First-principles data

formula, space group, case, functional, remark, calculated bandgap [eV]
Tl2WBr6, Fm-3m, "-3% biaxial strain in the (111) plane, other dimensions held", DFT-HSE06, "doubtful: the cells may be in different spin or electronic states, so their differences needn't come from the stated change", 0.0
monoclinic SrTi₃O₇, P2₁/m, -, AM05, -, 2.5